DFT results

## WMoTe$_{4}$ (P$\bar{6}$m2, hexagonal), neutral interstitial Te (Te$_\text{i}$), 24-atom cell, from the pure elements
rev-vdW-DF2 results
formation energy: 4.05 eV

## MgHf$_{2}$Zr (Pmm2, orthorhombic), neutral Hf vacancy (V$_\text{Hf}$) (site 3 of 4), 24-atom cell, from the pure elements
GGA-PBE results
remark: doubtful: it includes the strain energy of another functional's geometry
formation energy: 2.19 eV

## BaSrAl$_{2}$As$_{2}$ (Pm, monoclinic), neutral Ba vacancy (V$_\text{Ba}$), 24-atom cell, from the pure elements
GGA-PBEsol results
remark: doubtful
formation energy: 2.64 eV

## MnGa$_{2}$S$_{4}$ (I$\bar{4}$, tetragonal), neutral Ga vacancy (V$_\text{Ga}$) (site 2 of 2), 35-atom cell, from the pure elements
RPBE results
remark: doubtful: it includes the strain energy of another functional's geometry
formation energy: 3.63 eV